Simulation summary

amorphous In$_2$O$_3$, O atom (neighbours In at 2.07 Å (which has 5 O), In at 2.10 Å (5 O), In at 2.15 Å (7 O), In at 2.31 Å (5 O); 2.66 Å from the defect) at interstitial H (charge -1; as H on metal; nearest metals In at 1.9 Å, In at 2.0 Å, In at 2.8 Å, In at 2.8 Å and In at 3.1 Å) | LAK ΔSCF on r2SCAN geometries (remark: not checked against measurements; a learned potential made the glass; usually not the lowest form at this charge; includes a lasting rearrangement of the glass; without the cell's charged background, about 0.2 eV higher per unit of positive charge) | core-level O 1s binding-energy shift (relative to its element's mean in the defect-free film) -0.18 eV